Simulation summary

| crystal | space group | case | theory | result |
|---|---|---|---|---|
| orthorhombic Sc$_{6}$IrCo$_{5}$(010) surface | Cmmm | film thickness 13.1 Å | r2SCAN+rVV10 | work function 4.12 eV |
| hexagonal Ba$_{2}$NiSi$_{3}$ | P$\bar{6}$2m | - | PBEsol | density of states within about 0.4 eV of the Fermi level 0.385 states/eV per atom |